Compound, Space group, Method, Result
BiInO3, R-3, DFT (r2SCAN), conduction-band density-of-states effective mass 0.51 m_0; CB effective density of states at room temperature 9.2e+18 cm⁻³; energy of the next conduction band above the lowest one 3.03 eV; effective mass of holes 4.1 m_0; effective hole mass for density of states calculations 6.9 m_0; effective density of states in the valence band at room temperature 4.5e+20 cm⁻³
monoclinic C4H10Cl2N2NiO2, No. 14, r2SCAN+rVV10, conduction-band density-of-states effective mass 14 m_0; CB effective density of states at room temperature 1.3e+21 cm⁻³; energy distance to the next-lowest conduction band with the same spin orientation 0.00 eV; opposite-spin CB edge relative to the overall CB minimum 1.81 eV; effective mass of holes 7.6 m_0; effective hole mass for density of states calculations 5.1 m_0
rhombohedral TiSc3Li3S8, No. 166, DFT (r2SCAN), conduction-band density-of-states effective mass 1.7 m_0; CB effective density of states at room temperature 5.8e+19 cm⁻³; energy of the next conduction band above the lowest one 0.01 eV; effective mass of holes 0.64 m_0; effective hole mass for density of states calculations 1.7 m_0; effective density of states in the valence band at room temperature 5.4e+19 cm⁻³
RbAg3Se2, C2/m, DFT (r2SCAN), conduction-band density-of-states effective mass 0.17 m_0; CB effective density of states at room temperature 1.7e+18 cm⁻³; energy of the next conduction band above the lowest one 1.27 eV; effective mass of holes 0.73 m_0; effective hole mass for density of states calculations 2.3 m_0; effective density of states in the valence band at room temperature 9e+19 cm⁻³